## C9H11FN2O5 (#4)
r2SCAN results
r2SCAN band gap without spin-orbit coupling: 3.73 eV

## NaBePO4 (#82)
r2SCAN results
r2SCAN band gap without spin-orbit coupling: 6.62 eV

## C14H18Br2N2 (#1)
r2SCAN results
r2SCAN band gap without spin-orbit coupling: 2.48 eV

## Sr2Ca2As2O (#139)
r2SCAN results
r2SCAN band gap without spin-orbit coupling: 1.46 eV